DFT results

DFT-HSE06 run on ordered CsI0.375Br0.625 in R-3m finished: computed band gap = 5.1 eV
DFT-r2SCAN run on Ti3CO in C2/c finished: computed band gap = 0.0 eV
DFT-HSE06 run on C10H22N4S2 in P2_1/c finished: computed band gap = 5.3 eV
DFT-r2SCAN run on Rb3(SO4)F in I4/mcm finished: computed band gap = 6.0 eV